DFT results

[RPBE] AlAs (space group F-43m, No. 216), hydrostatic tensile loading: hydrostatic stress σ_h (tension positive) at 12% average linear strain = 9.91 GPa, hydrostatic stress σ_h (tension positive) at 14% average linear strain = 10.1 GPa, hydrostatic stress σ_h (tension positive) at 16% average linear strain = 10.1 GPa, hydrostatic stress σ_h (tension positive) at 18% average linear strain = 9.94 GPa, hydrostatic stress σ_h (tension positive) at 20% average linear strain = 9.68 GPa